Computed values

HSE run on In₈PAs₇ (R3m), Zn_In defect (site 8 of 8), 12.5% Zn finished: calculated electronic gap between occupied and empty levels = 0.000 eV
r²SCAN run on Nb₂TiB₂ (100) (P4/mbm), 12.2 Å film finished: surface energy σ = 3.1 J m⁻²
r²SCAN run on AuPt₂Ba₆ (P3̄1m), Au_Pt⁰ defect, 27-atom cell finished: D(E) averaged from about 0.4 eV below to about 0.4 eV above EF = 0.709 states/eV per atom
GGA-PBEsol run on ThCdNAs (R-3m), neutral Cd-on-Th antisite, 32-atom cell finished: calculated electronic gap between occupied and empty levels = 0.000 eV
GGA-PBEsol run on Ga₃AuSc₄ (P4/mmm) finished: E_f = -0.7 eV/atom
HSE run on CaSr₄Ba (P4/mmm) finished: D(E) averaged from about 0.2 eV below to about 0.2 eV above EF = 1.039 states/eV per atom
DD-RSH-CAM run on Ga₄CaSrO₈ (Imm2), V_O⁰ defect (site 2 of 3), 28-atom cell finished: calculated maximum gap around the Fermi energy = 5.317 eV, calculated electronic gap between occupied and empty levels = 5.317 eV
r²SCAN run on PtRu₃ (P6₃/mmc), Ag_Ru defect, 1 in 18 finished: a-axis lattice constant = 5.460 angstrom, unit-cell edge length c = 4.354 angstrom, mean distance between the dopant and its 12 nearest neighbours = 2.749 angstrom, volumetric strain based on volume per atom = 1.017 %
GGA-PBEsol run on Rh₅Nb (100) (Cmmm), 3.8 Å film finished: surface energy σ = 2.9 J m⁻²
GGA-PBEsol run on InAg₂Sr₅ (Fmmm), Na_Sr defect (9-fold site), 1 in 20 finished: D(E) averaged from about 0.4 eV below to about 0.4 eV above EF = 0.745 states/eV per atom
r²SCAN run on WZr₃N₆ (Cmc2₁) finished: calculated maximum gap around the Fermi energy = 1.977 eV, calculated electronic gap between occupied and empty levels = 1.977 eV
r²SCAN run on PdY₂As₂ (112̄0) (P6₃mc), 6.4 Å film finished: E_vac − E_CBM = 3.8 eV
HSE run on LuH3 (P-3c1), neutral O interstitial, 24-atom cell finished: calculated maximum gap around the Fermi energy = 1.681 eV, calculated electronic gap between occupied and empty levels = 1.681 eV
PBEsol+DMFT run on W₂Ti (I4/mmm) finished: largest screened d-shell local moment in the paramagnetic phase = 0.109 μ_B, maximum instantaneous local moment of a d shell = 1.595 μ_B, effective mass enhancement = 1.048
r²SCAN run on Ru₄Sc₃Si (P4/mmm) finished: a-axis lattice constant = 3.119 angstrom, unit-cell edge length c = 12.58 angstrom
PET-MAD-S 1.6 (machine-learned potential) run on Bi₄InBa (F4̄3m) finished: E_f = -0.3 eV/atom